DFT results

Calculations on RuAl (space group Pm$\bar{3}$m, cubic) ([110] tensile deformation with full transverse and shear relaxation) with r2SCAN meta-GGA (remark: run without spin, though a magnetic state lies lower at the highest stress) yield a Ru-Al bond length (most elongated bond of this type) under a tensile strain of 0% of 2.582 Å, a Ru-Al bond length (most elongated bond of this type) under a tensile strain of 1% of 2.595 Å, a Ru-Al bond length (most elongated bond of this type) under a tensile strain of 2.5% of 2.617 Å, a Ru-Al bond length (most elongated bond of this type) under a tensile strain of 5% of 2.654 Å, a Ru-Al bond length (most elongated bond of this type) under a tensile strain of 7.5% of 2.693 Å and a Ru-Al bond length (most elongated bond of this type) under a tensile strain of 10% of 2.734 Å.